Computed values

With HSE06 on r2SCAN geometries, we obtain for an In atom (bonded to 6 O; 3.26 Å from the defect) at interstitial H (charge -1; as a hydroxyl; nearest metals Zn at 2.5 Å, In at 2.6 Å, In at 2.9 Å, In at 2.9 Å and In at 3.0 Å) in a-In-Zn-O (cation ratio In:Zn = 5:1) (remark: such values missed their lab check, which had only other elements; a learned potential made the glass; it may ionize in a larger cell; metals trap two of the electrons, and in HSE06 such forms are almost never as stable as charge +1) a ¹¹⁵In quadrupolar coupling constant C_Q of -307 MHz.
With ωB97M-V/SMD//B3LYP-D4 with no outer waters, we obtain for aqueous [Bi(C6H4O7)(H2O)3]⁻ (distorted pentagonal pyramidal, singlet, ligand bound by 1 alcohol O and 2 carboxyl O; ligand, in any protonation state: citrate) a HOMO eigenvalue of -9.439 eV, a LUMO eigenvalue (state may have diffuse character) of 0.747 eV, a ΔG_solv (implicit solvent) of -467.3 kJ mol⁻¹ and an electric dipole moment μ (centre-of-mass origin) of 28.53 D.
Calculations on the band of the bend of OH bonded to two Hf (the lower in wavenumber of 2 such; 2 modes per cell) at the reacting site before the step O-H* + Si(nPr)Cl3 → O-Si(nPr)Cl2* + HCl on hydroxylated (-111) surface of monoclinic HfO2 with 2.3 terminal OH/nm² and 2.3 bridging OH/nm² (cell area 1.3 nm²) with PBEsol (remark: not checked against measurements) yield an infrared intensity I⊥ (per cell, field perpendicular to the surface plane) of 43 km/mol.
With PW6B95-D3(BJ)//ωB97X-D3(BJ), we obtain for the reaction of WO2(OH)Cl with H2O to form WO2(OH)2 and HCl in the gas phase (remark: the same calculation in ωB97M-V missed its lab check on transition metals' reaction enthalpies) a heat of reaction ΔH at 298 K of 19.9 kJ mol⁻¹.
Calculations on a Cl atom (in Cl2Zr; bonded to Zr, and to Si of the surface) of reacted ZrCl4 (split into Cl2Zr (on N and Si) and 2 × Cl (on Si)) on adsorbate-free β-Si3N4(10-10) (areal coverage of 0.76 per square nanometer) with r2SCAN on r2SCAN+rVV10 geometries (remark: other products may be lower) yield a Cl Bader charge (ground state) of -0.74 e, a Cl Bader charge (core-hole state, incl. hole charge) of 0.00 e and a gain in QTAIM electron population of the adsorbate due to the core hole (exaggerates the charge transfer) of 0.29.
Calculations on H2O2* → OOH* + H* on Rh(111) with 2.5 nm⁻² of preadsorbed N,N'-dimethylacetamidinate (1.57 nm² cell, Me-amd: N,N'-dimethylacetamidinate) with harmonic transition-state theory on r2SCAN+rVV10//rev-vdW-DF2 (remark: the same calculation in rev-vdW-DF2 missed its lab check on clean surfaces' barriers; any barrier to entering the layer is left out; the slab's lower magnetic state isn't used; may be too fast, as any rise to the separated fragments isn't counted; a reactant or product has no intact minimum) yield a log₁₀ of the reaction probability per gas-surface collision at 300 °C, without blocking by the layer of 0.0.
Calculations on N2H4 adsorbate on Ru(10-15) with a preadsorbed Me-amd density of 2.4 nm⁻² (1.69 nm² cell, Me-amd: N,N'-dimethylacetamidinate) with r2SCAN+rVV10//rev-vdW-DF2 (remark: the same calculation in rev-vdW-DF2 missed its lab check on clean surfaces; the clean surface's cell may differ in width) yield a change in adsorption energy relative to the clean surface (positive = weaker binding) of 0.63 eV.
With r2SCAN, we obtain for the rearranged defect that began as C on Al's site in Al4Ca in I4/mmm (begun on the 4d Al site) (remark: a host atom left its site as it relaxed; may depend on the cell's size) a ΔV_rel, 180-site supercell of -14.2 Å³, a d_min(defect–Al) of 1.96 Å and a distance between the C defect atom and the centre of its original site of 1.37 Å.
Calculations on a Zn atom (bonded to 4 O; 3.26 Å from the defect) at interstitial H (charge -1; as H on metal; nearest metals Zn at 1.7 Å, Ga at 1.9 Å, Zn at 2.1 Å, Ga at 2.4 Å and Zn at 2.9 Å) in amorphous In-Ga-Zn-O (In:Ga:Zn = 1:3:6) with HSE06 on r2SCAN geometries (remark: such values missed their lab check; a learned potential made the glass; usually not the lowest form at this charge; the sign means little, as η is near 1) yield a ⁶⁷Zn NMR quadrupolar coupling parameter C_Q of 7.5 MHz.
Calculations on gaseous Sc(NMe2)2(OH)⁻ (doublet, anion of: bis(dimethylamido)(hydroxo)scandium) with ωB97X-D3(BJ) yield a Hirshfeld partial charge on scandium of 0.13 e, a Hirshfeld charge per dimethylamido ligand of -0.38 e, a Hirshfeld (stockholder) charge of coordinated OH of -0.35 e, a net Hirshfeld spin population at the Sc site of 0.87, an integrated Hirshfeld spin density on each dimethylamido ligand of 0.05 and an OH ligand Hirshfeld spin population of 0.02.
Calculations on La on Hf's site next to P on Si's site in HfSiO4 in I41/amd (charge -2, atom: P with 3 O at 1.57 Å and 1 Si at 2.30 Å, part of the defect) with PBEsol ΔSCF on r2SCAN geometries (remark: such values missed their lab check, which had only other elements) yield a P 2p XPS chemical shift vs. P on the Si site (q = +1) of -2.97 eV.
With r2SCAN+rVV10, we obtain for the reaction Y-O + NH3 → Y-NH2 + H-O of one molecule with one Y-O bond in amorphous Y2Si2O7 (at one 2.3 Å bond picked as typical, with the attacked Y bonded to 7 O, and the leaving O to 1 Si and 3 Y at angles of 98°, 105° and 129° to the bond) (remark: barely checked against measurements; a learned potential made the glass; other bonds change too; probably about 0.2 eV too low, to judge by coupled cluster on molecules; the search is unsure in glasses with a metal; the attacked bond doesn't fully break) a barrier height ΔE‡ relative to the infinitely separated molecule and glass of 2.34 eV and a reaction barrier measured from the molecule's most stable state beside the bond of 2.49 eV.